Simulation summary

DFT (PBEsol) gives the band of the Si-N stretch of NH2 bonded to Si (mixed with the antisymmetric Si-N stretch of NH bonded to two Si; 4 modes per cell) at the reacting site before the step N-H* + Hf(NMe2)4 → N-Hf(NMe2)3* + HNMe2 on β-Si3N4(10-10) with 4.5 NH2 and 4.5 NH per nm² (1.3 nm² cell) (remark: not checked against measurements; rough, from few k-points) an infrared intensity (per cell, summed over both in-plane directions) of 64 km/mol.

ωB97X-D3(BJ) predicts that the gas-phase addition of SiH4 to MoO2(acac)2 giving Mo(SiH3O)(acac)2(OH) (acac: acetylacetonate) has a Hirshfeld charge on the Mo in the first reactant of 0.93 e, a H-Si distance (reacting bond in the second reactant) of 1.48 Å and a H-Si Mayer bond order (reacting bond in the second reactant) of 0.96.